Calculated properties

1. V$_{15}$TlS$_{2}$ (I4/mmm, no. 139): DFT-r2SCAN ΔE$_{f}$ -0.23 eV/atom
2. Hf$_{2}$ZrO$_{6}$ (P4$_{2}$/nmc, no. 137): DFT-HSE06 ΔE$_{f}$ -3.58 eV/atom
3. CuHg$_{2}$Te$_{2}$I (Cmc2$_{1}$, no. 36): r2SCAN+rVV10 ΔE$_{f}$ -0.17 eV/atom
4. strontium tetraborate (P2$_{1}$2$_{1}$2, no. 18): DFT-r2SCAN ΔE$_{f}$ -2.81 eV/atom [expt.: SrB4O7 (orthorhombic, Pmn21): formation enthalpy -3332.6 kJ/mol (298 K)]
5. In4Sn3Ta3S20 (P1): DFT-r2SCAN ΔE$_{f}$ -0.68 eV/atom
6. CuZn$_{2}$ScO$_{4}$ (P$\bar{3}$m1, no. 164): DFT-r2SCAN ΔE$_{f}$ -2.11 eV/atom
7. La3BiO4Se3 (Amm2): DFT-r2SCAN ΔE$_{f}$ -2.56 eV/atom
8. KYO$_{2}$ (P6$_{3}$/mmc, no. 194): DFT-HSE06 ΔE$_{f}$ -2.84 eV/atom